Calculated properties

Formula, System, Theory, Remark, Result
hydroxylated α-cristobalite SiO2(101) with 4.9 single silanols per nm², "reaction O-SiH2(NHtBu)* + O3 → O-SiH(NHtBu)(OOOH)* (oxidant's insertion; following O-H* + SiH2(NHtBu)2 → O-SiH2(NHtBu)* + tBuNH2; the grafted Si is bonded to one O of the surface), 1.63 nm² supercell", HSE06-D3(BJ)//r2SCAN+rVV10, not checked against measurements, "E_ads before reaction (negative = bound) -0.21 eV; reaction energy with the separated reactants as the zero of energy, to the product -3.74 eV; reaction energy for the lowest-energy site found, from separated reactants to product -3.93 eV"
H-covered Ge(111), "reaction Ga(CH3)3(g) + H* → Ga(CH3)2* + CH4(g) (exchange with a surface group; the two bonds swap partners) at a surface Ge atom, 1.25 nm² cell", HSE06-D3(BJ)//r2SCAN+rVV10, not checked against measurements, "E_ads before reaction (negative = bound) -0.54 eV; energy change on going from the separated reactants to the separated products -1.26 eV; product-complex energy relative to the separated reactants (products adsorbed, not yet desorbed) -1.43 eV; desorption energy E_des (gaseous product) 0.17 eV"
(0001) surface of β-Si3N4 terminated by NH2 (6.0 nm⁻²) and NH (6.0 nm⁻²), "etch step (*N)Si(OH)3 + H2O(g) → *NH + Si(OH)4(g) (H2O breaking the last Si-N back bond, with a neighbouring group of the surface as the proton's relay; once the site has reacted with 2 H2O), cell area 1.50 nm²", HSE06-D3(BJ)//r2SCAN+rVV10, not checked against measurements, adsorption energy E_ads before reaction (negative = exothermic) -0.59 eV; ΣE(isolated products) − ΣE(isolated reactants) 0.01 eV; adsorbed product complex energy with respect to the isolated reactants -1.14 eV; desorption energy E_des of the volatile product 1.15 eV
"Si(100)-(2×1), with one F on each dimer atom", "etch step (*Si)2(*SiF)SnF + HF(g) → (*Si)2SnF2 + *SiHF (HF breaking the Sn-Si dimer bond; Sn in place of the reacting Si atom), 1.18 nm² cell", HSE06-D3(BJ)//r2SCAN+rVV10 with a ωB97M-V cluster correction, not checked against measurements, adsorption energy E_ads before reaction (negative = exothermic) -0.57 eV